Formula	Symmetry	Case	Functional	Remark	net spin magnetization integrated over the cell [Bohr magnetons]	Maximum atom-resolved spin moment [Bohr magnetons]
Mo<sub>3</sub>VS<sub>6</sub>Se<sub>2</sub>	P-6m2	Va<sub>Se</sub><sup>0</sup> center, 36-atom supercell	DFT-HSE06	doubtful	0.500	0.152
LiScNiSi	F-43m	Li<sub>Si</sub><sup>0</sup> center, 32-atom supercell	DFT-PBEsol	-	1.07	0.080